DFT results

DFT-HSE06 predicts that the (010) surface of monoclinic PdNi₃ [C2/m, No. 12] (7.7 Å film) (remark: doubtful: the cells may be in different spin or electronic states, so their differences needn't come from the stated change) has a work function of 4.12 eV.
DFT-r2SCAN gives the (100) surface of tetragonal ThAsS [P4/nmm, No. 129] (6.0 Å film) a work function of 3.40 eV.
vdW-DF3-opt2 predicts that the (112̄0) surface of hexagonal ordered Ba₀.₇₅Ca₀.₂₅ [P6̄m2, No. 187] (6.3 Å film) (remark: doubtful: a label or description may not fit the structure that was computed) has a work function of 2.60 eV.
DFT-PBEsol gives the (001) surface of orthorhombic MgRh₂Si [Cmcm, No. 63] (10.5 Å film) a work function of 4.18 eV.
DFT-r2SCAN predicts that the (010) surface of monoclinic La₂PdNiCu [P2₁/m, No. 11] (14.5 Å film) has a work function of 3.00 eV.
DFT-r2SCAN gives a (110) film of Pt4Pd5Zn4 (about 14 Å thick (on the ordered crystal's own axes), with Ni for the outermost Pt) (remark: doubtful) a work function of 4.49 eV.
DFT-r2SCAN predicts that the (101̄0) surface of hexagonal Zr₃PdAu₂Zn₃ [P6̄2m, No. 189] (19.3 Å film) has a work function of 4.12 eV.
DFT-PBEsol predicts that the (110) surface of NbRh2Al [P4/mmm] (6.1 Å film) has a work function of 4.61 eV.